Al diffusion along the Σ7 (321)[-111] symmetric tilt grain boundary in bcc Mo was studied in RPBE (remark: the same calculation in r2SCAN missed its lab check), where its energy of the substitutional Al above the most stable state of Al there equals 0.00 eV, its energy of the pair of substitutional Al and a vacancy on Mo sites above the most stable state of Al there equals 1.38 eV and its energy of the Al interstitial or interstitialcy above the most stable state of Al there equals 1.35 eV.

Within RPBE, Al diffusion along the coincidence interface of Cu(111) with Ti(0001) (matched at 4:3 surface cells, rotated by 30°, Ti strained by -0.6% and -0.6%) (remark: the same calculation in r2SCAN missed its lab check; an idealized interface) is found to have an energy of the substitutional Al above the most stable state of Al there of 0.00 eV and an energy of the pair of substitutional Al and a vacancy on Cu sites above the most stable state of Al there of 0.65 eV.

Al diffusion along the coincidence interface of Cu(111) with two sheets of 2H-MoS2 (lattices matched 19:12 by surface cells, in-plane rotation 6.6°, MoS2 lattice strained to fit by -0.2% and -0.2%) was studied in RPBE+D4 (remark: the same calculation in r2SCAN missed its lab check; an idealized interface), where its energy of the substitutional Al above the most stable state of Al there equals 0.00 eV and its energy of the pair of substitutional Al and a vacancy on Cu sites above the most stable state of Al there equals 0.68 eV.

Al diffusion along the coincidence interface of Rh(111) with Ti-terminated TiN(111) (matched at 16:13 surface cells, rotated by 13.9°, TiN strained by -0.4% and -0.4%) was studied in DFT-PBEsol (remark: the same calculation in r2SCAN missed its lab check; an idealized interface), where its energy of the substitutional Al above the most stable state of Al there equals 0.00 eV.